First-principles data

- Au₁₁PdCa in C2/m, No. 12: r²SCAN real relative permittivity (n² − k²) at 633 nm -8.3, dielectric loss factor ε″ at 633 nm wavelength 12
- Zn₂Au₂Cu₂Pd in C2/m, No. 12: r²SCAN real relative permittivity (n² − k²) at 633 nm -12, dielectric loss factor ε″ at 633 nm wavelength 8.6
- Ta₃CaS₆ in P6₃/mcm, No. 193: r²SCAN real relative permittivity (n² − k²) at 633 nm 12, dielectric loss factor ε″ at 633 nm wavelength 1.2
- Zr₄GaS₈ in R3̄m, No. 166: r2SCAN+rVV10 real relative permittivity (n² − k²) at 633 nm 9.1, dielectric loss factor ε″ at 633 nm wavelength 3.6
- VB in Pnma: r²SCAN real relative permittivity (n² − k²) at 633 nm 3.2, dielectric loss factor ε″ at 633 nm wavelength 22
- SrLa2AlO in P4/mmm: r2SCAN+rVV10 real relative permittivity (n² − k²) at 633 nm -6.0, dielectric loss factor ε″ at 633 nm wavelength 17
- Ag₄La₃Ba in P4/mmm, No. 123: r²SCAN real relative permittivity (n² − k²) at 633 nm -0.82, dielectric loss factor ε″ at 633 nm wavelength 14
- Pd8Au in I4/mmm: r²SCAN real relative permittivity (n² − k²) at 633 nm -15, dielectric loss factor ε″ at 633 nm wavelength 19